{"formula": "Cu7Pt", "sg": "Fm-3m, cubic", "xc": "DFT (r2SCAN)", "colour CIELAB (L*)": 87, "colour CIELAB (a*)": -1, "colour CIELAB (b*)": 6, "colour CIELAB (C*)": 6}
{"formula": "Nb5Ga2As", "sg": "I4/mcm", "xc": "DFT (r2SCAN)", "colour CIELAB (L*)": 77, "colour CIELAB (a*)": 1, "colour CIELAB (b*)": 1, "colour CIELAB (C*)": 2}
{"formula": "Pt5Sc3", "sg": "Cmmm, orthorhombic", "xc": "DFT (r2SCAN)", "colour CIELAB (L*)": 76, "colour CIELAB (a*)": 3, "colour CIELAB (b*)": 1, "colour CIELAB (C*)": 3}
{"formula": "Hf2Ir2Sn", "sg": "P4/mbm, tetragonal", "xc": "DFT (r2SCAN)", "colour CIELAB (L*)": 76, "colour CIELAB (a*)": 0.00, "colour CIELAB (b*)": 0.00, "colour CIELAB (C*)": 0.00}
{"formula": "Al2Ca3Sn2", "sg": "Immm, orthorhombic", "xc": "DFT (r2SCAN)", "colour CIELAB (L*)": 74, "colour CIELAB (a*)": 0.00, "colour CIELAB (b*)": 0.00, "colour CIELAB (C*)": 0.00}
{"formula": "Cu2GaAl", "sg": "Pmmn", "xc": "DFT (r2SCAN)", "colour CIELAB (L*)": 88, "colour CIELAB (a*)": -1, "colour CIELAB (b*)": -2, "colour CIELAB (C*)": 2}
{"formula": "AuCa2Ga5", "sg": "Cmcm, orthorhombic", "xc": "DFT (r2SCAN)", "colour CIELAB (L*)": 82, "colour CIELAB (a*)": 2, "colour CIELAB (b*)": 0.00, "colour CIELAB (C*)": 2}
{"formula": "BeCdZr", "sg": "Cmcm, orthorhombic", "xc": "DFT (r2SCAN)", "colour CIELAB (L*)": 84, "colour CIELAB (a*)": -3, "colour CIELAB (b*)": -1, "colour CIELAB (C*)": 3}
{"formula": "Al3Ge2Hf3Pd", "sg": "P-62m, hexagonal", "xc": "DFT (r2SCAN)", "colour CIELAB (L*)": 78, "colour CIELAB (a*)": -5, "colour CIELAB (b*)": 7, "colour CIELAB (C*)": 9}
{"formula": "MoRhPd2", "sg": "P4mm", "xc": "DFT (r2SCAN)", "colour CIELAB (L*)": 86, "colour CIELAB (a*)": 1, "colour CIELAB (b*)": -1, "colour CIELAB (C*)": 1}
{"formula": "CaGa2Rh3", "sg": "P6/mmm, hexagonal", "xc": "DFT (r2SCAN)", "colour CIELAB (L*)": 83, "colour CIELAB (a*)": -5, "colour CIELAB (b*)": 6, "colour CIELAB (C*)": 8}
{"formula": "AgBiSr", "sg": "Pnma, orthorhombic", "xc": "r2SCAN+rVV10", "colour CIELAB (L*)": 76, "colour CIELAB (a*)": -1, "colour CIELAB (b*)": -5, "colour CIELAB (C*)": 5}
{"formula": "Sc3Rh", "sg": "Pnma", "xc": "DFT (r2SCAN)", "colour CIELAB (L*)": 76, "colour CIELAB (a*)": 1, "colour CIELAB (b*)": 8, "colour CIELAB (C*)": 8}
{"formula": "Cu3Mg2Pd3", "sg": "Pmmm, orthorhombic", "xc": "DFT (r2SCAN)", "colour CIELAB (L*)": 84, "colour CIELAB (a*)": -1, "colour CIELAB (b*)": 5, "colour CIELAB (C*)": 5}
{"formula": "SrGaAl3", "sg": "I4mm", "xc": "DFT (r2SCAN)", "colour CIELAB (L*)": 81, "colour CIELAB (a*)": 0.00, "colour CIELAB (b*)": -4, "colour CIELAB (C*)": 4}
{"formula": "Ag2CaMg5", "sg": "Immm, orthorhombic", "xc": "DFT (r2SCAN)", "colour CIELAB (L*)": 91, "colour CIELAB (a*)": 1, "colour CIELAB (b*)": 1, "colour CIELAB (C*)": 2}